Simulation summary

When bis(ethylcyclopentadienyl)ruthenium adsorbed on a full inhibitor layer of acetic acid (bound by AcOH + OH* → C2H3O2* + H2O; 4.5 per nm²), less one molecule per cell, on hydroxylated monoclinic ZrO2(-111), with 4.5 bridging OH per nm² (1.33 nm² cell, gas at 10 Pa) is calculated with transition-state theory on r2SCAN+rVV10 (remark: not checked against measurements; with estimated vibrations), the log10(equilibrium coverage) of the molecularly adsorbed species at 250 °C, as a fraction of sites and with reactions neglected is -4.3.
We ran RPBE ΔSCF on r2SCAN+rVV10 geometries on a Ge atom (bonded to 3 H, and to 3 Cu of the surface; one of 2 alike) of intact adsorbed Ge2H6 on bare Cu(111) (coverage 1.14 per nm²) (remark: not checked against measurements; partly dissociated, with a bond stretched by over 18%; a 3p hole stands in for the 3d one; at best metastable, as a reacted form is lower) and found that its Ge 3d5/2 XPS chemical shift vs. Ge bonded to 3 H and Ge in Ge2H6 vapor with the adsorbate-free substrate's work function added is -2.24 eV.
We ran scalar-relativistic r2SCAN on an isolated pair of neutral Mo atoms (lowest electronic state found, the interaction energy over the bare nuclei's repulsion) (remark: not checked against measurements) and found that its Coulomb screening function at an internuclear distance of 0.7 Å is 0.0237, its Coulomb screening function at an internuclear distance of 0.8 Å is 0.0162, its Coulomb screening function at an internuclear distance of 0.9 Å is 0.0107, its Coulomb screening function at an internuclear distance of 1 Å is 0.00701, its Coulomb screening function at an internuclear distance of 1.1 Å is 0.00453 and its Coulomb screening function at an internuclear distance of 1.2 Å is 0.00286.
We ran r2SCAN with semicore states on an O atom (bonded to 3 In and 1 Ga at 2.09 to 2.29 Å) in amorphous 1:1:4 indium-gallium-zinc oxide (pristine, quenched model 1) (remark: such values missed their lab check; a learned potential made the glass) and found that its ¹⁷O NMR quadrupolar coupling parameter C_Q is -1.79 MHz.